First-principles data

Crystal  Symmetry  Case  Theory  Result
Ba$_{3}$SrO$_{8}$  Imm2  -  HSE06  elastic Debye temperature 228.7 K
Mg2SnGeAs4  I-4  -  SCAN+rVV10  hole mass (harmonic mean over directions) 0.187 m_e
CsRbLi$_{2}$Zn$_{2}$O$_{4}$  C222  +2% uniaxial strain along [001]  MACE-MPA-0 (machine-learned potential)  energy relative to the unstrained cell 1.717 meV/atom; uniaxial stress, positive in tension 1.775 GPa
magnesium dioxide  Pa-3  -1.5% biaxial strain in the (001) plane  HISS  volume 9.1 Å³ per atom